First-principles data

HSE12 run on F6 Mg1 Sn1(11-20) (R-3), 5.3 Å film finished: conduction band minimum below the vacuum level = 3.77 eV
r²SCAN run on Rb2HgGeSe4 (I-4), (100) surface, 7.7 Å film finished: conduction band minimum below the vacuum level = 3.61 eV
HSEsol run on ordered Cd0.6Hg0.4Se0.4Te0.6(010) (Cm), 6.7 Å film finished: conduction band minimum below the vacuum level = 3.98 eV
HSE12 run on Ag2 Cl6 Hf1, 2D sheet finished: conduction band minimum below the vacuum level = 3.66 eV
GGA-PBEsol run on Cu2 I4 Zn1(101) (I-42m), 21.3 Å film finished: conduction band minimum below the vacuum level = 3.32 eV
HSE run on Li4UO5 (I4/m), (110) surface, 9.5 Å film finished: conduction band minimum below the vacuum level = 2.26 eV
r²SCAN run on BSe, Al substituting for B in a sheet, 1 in 32 finished: conduction band minimum below the vacuum level = 2.98 eV
DFT-LDA run on ordered Hf0.8Zr0.2S1.6Te0.4, neutral Zr-on-Hf antisite defect (Zr_{Hf}) (5-fold site) in a sheet, 30-atom cell finished: conduction band minimum below the vacuum level = 5.29 eV
HSE run on Ge1 O6 Ti2(010) (C2/c), 12.3 Å film finished: conduction band minimum below the vacuum level = 2.84 eV
DFT-LDA run on K3Na3Bi2 (P3m1), (11-20) surface, 14.1 Å film finished: conduction band minimum below the vacuum level = 2.85 eV
DFT-LDA run on SrSbS2I (P21/m), (010) surface, 15.7 Å film finished: conduction band minimum below the vacuum level = 3.74 eV
GGA-PBEsol run on ordered AgBS0.5Se1.5(100) (C2), 9.0 Å film finished: conduction band minimum below the vacuum level = 4.11 eV